Computed values

harmonic transition-state theory on optB88-vdW//rev-vdW-DF2 predicts that the reaction Ni(tmeda)Cl2* → Ni(CH3N(CH3)CH2CHN(CH3)CH3)Cl2* + H* on Al/Ni-terminated NiAl(110) precovered with 12.2 Al per nm² (1.64 nm² cell, tmeda: tetramethylethylenediamine) (remark: the same calculation in rev-vdW-DF2 missed its lab check on clean surfaces' barriers; the surface itself rearranges; only an estimate, as no saddle converged; may be too fast, as any rise to the separated fragments isn't counted) has a log10 of the reaction probability per gas-surface collision at 300 °C of 0.0.